Simulation summary

BaLa<sub>2</sub>O<sub>4</sub> [Fd-3m], (100) facet
functional: r²SCAN
remark: may be polar
surface energy γ: 1.04 J m⁻²

O<sub>4</sub>Y<sub>2</sub>Zn [Fd-3m], (210) facet
functional: r²SCAN
surface energy γ: 1.02 J m⁻²

N<sub>5</sub>Sc<sub>4</sub>Ta [P6<sub>3</sub>/mmc], (10-12) facet
functional: r²SCAN
surface energy γ: 2.46 J m⁻²

AlInO<sub>3</sub> [P6<sub>3</sub>/mmc], (10-10) facet
functional: r2SCAN+rVV10
surface energy γ: 1.39 J m⁻²